SnSc2 in P63/mmc / PBEsol / formation energy: -0.6 eV/atom
Ga2AgLiSe3Te in P1 / r2SCAN / formation energy: -0.7 eV/atom
MgLaSn in P63/mmc / HSE06 / formation energy: -0.7 eV/atom
Cd2SrBaF8 in Cm / WC / formation energy: -3.2 eV/atom